First-principles data

| compound | symmetry | case | method | share of κ_lat due to interband phonon tunnelling at 300 K (r2SCAN, Boltzmann equation, mass substitution on one element) [%] | four-phonon scattering fraction for heat-carrying modes at 300 K from the Boltzmann transport equation with r2SCAN and an altered atomic mass for one element [%] | κ-weighted median phonon MFP at 300 K with mass substitution on one element (Boltzmann transport, r2SCAN meta-GGA) [nm] | r2SCAN phonon thermal conductivity in the a direction at 300 K from Boltzmann transport theory with one element's mass artificially altered [W m⁻¹ K⁻¹] | κl,b (300 K, BTE, r2SCAN, mass substitution on one element) [W m⁻¹ K⁻¹] | κph ∥ c (300 K, phonon BTE, DFT-r2SCAN, modified mass for one element) [W m⁻¹ K⁻¹] |
|---|---|---|---|---|---|---|---|---|---|
| orthorhombic AlMgSiP3 | C222, no. 21 | temperature: 300, mass of: Si, mass: 72.6 | Boltzmann equation in r2SCAN, with Si's mass set to 72.6 | 0.59 | 5.7 | 212.3 | 24.73 | 31.69 | 26.02 |
| Ga3AlN4 | P-43m | temperature: 300, mass of: Al, mass: 69.7 | Boltzmann equation in r2SCAN, with Al's mass set to 69.7 | 0.50 | 5.4 | 247.5 | 188.96 | 188.96 | 188.96 |
| tetragonal Al2ZnSiN4 | I-42m, no. 121 | temperature: 300, mass of: Zn, mass: 27.0 | Boltzmann equation in r2SCAN, with Zn's mass set to 27 | 0.18 | 2.2 | 249.2 | 113.04 | 113.04 | 120.09 |
| Cs2ZnSnTe4 | I-42m | temperature: 300, mass of: Cs, mass: 204.4 | Boltzmann equation in r2SCAN+rVV10, with Cs's mass set to 204.4 | 5.20 | 10.9 | 12.9 | 0.69 | 0.69 | 1.84 |
| orthorhombic TiYSbO6 | Pna2_1, no. 33 | temperature: 300, mass of: Y, mass: 175.0 | Boltzmann equation in r2SCAN, with Y's mass set to 175 | 5.99 | 2.4 | 59.5 | 6.74 | 7.91 | 10.19 |
| cubic Be3MgSe4 | P-43m, no. 215 | temperature: 300, mass of: Mg, mass: 65.4 | Boltzmann equation in r2SCAN+rVV10, with Mg's mass set to 65.4 | 0.75 | 5.6 | 176.2 | 20.28 | 20.28 | 20.28 |
| Be2SiAs2Te | I-4m2 | temperature: 300, mass of: Be, mass: 65.4 | Boltzmann equation in r2SCAN+rVV10, with Be's mass set to 65.4 | 0.20 | 6.9 | 148.2 | 36.97 | 36.97 | 20.86 |
| tetragonal BeCuLiSiS4 | I-4, no. 82 | temperature: 300, mass of: Cu, mass: 7.0 | Boltzmann equation in r2SCAN, with Cu's mass set to 7 | 0.41 | 9.2 | 170.1 | 23.93 | 23.93 | 29.90 |
| orthorhombic NbTaBaSe4 | Pbcm, no. 57 | temperature: 300, mass of: Ba, mass: 226.0 | Boltzmann equation in r2SCAN, with Ba's mass set to 226 | 1.83 | 4.0 | 51.4 | 4.02 | 1.83 | 3.49 |
| chalcopyrite BeSiN2 | - | temperature: 300, mass of: Be, mass: 28.1 | Boltzmann equation in r2SCAN, with Be's mass set to 28.1 | 0.44 | 2.0 | 147.7 | 93.89 | 93.89 | 111.63 |
| c-BP | - | temperature: 300, grain: 20, mass of: P, mass: 14.0 | Boltzmann equation in r2SCAN, with P's mass set to 14 | 0.14 | 1.5 | 333.7 | 509.73 | 509.73 | 509.73 |
| BeHfSe2 | P63mc | temperature: 300, mass of: Be, mass: 29.0 | Boltzmann equation in r2SCAN+rVV10, with Be's mass set to 29 | 0.22 | 3.6 | 111.2 | 19.34 | 19.34 | 11.70 |
| tetragonal Be3SiSb2Te2 | P-4m2, no. 115 | temperature: 300, mass of: Si, mass: 72.6 | Boltzmann equation in r2SCAN+rVV10, with Si's mass set to 72.6 | 0.12 | 7.6 | 154.5 | 46.96 | 46.96 | 30.43 |
| SrB6O4N4 | C2/c | temperature: 300, mass of: Sr, mass: 137.3 | Boltzmann equation in r2SCAN, with Sr's mass set to 137.3 | 4.83 | 16.4 | 11.5 | 5.63 | 18.77 | 2.60 |
| tetragonal Be2GeSiN4 | I-42m, no. 121 | temperature: 300, mass of: Be, mass: 27.0 | Boltzmann equation in r2SCAN, with Be's mass set to 27 | 0.22 | 1.7 | 240.3 | 77.10 | 77.10 | 66.47 |
| HgCd3Se4 | P-4m2 | temperature: 300, mass of: Hg, mass: 112.4 | Boltzmann equation in r2SCAN+rVV10, with Hg's mass set to 112.4 | 12.07 | 39.4 | 7.1 | 1.16 | 1.16 | 1.07 |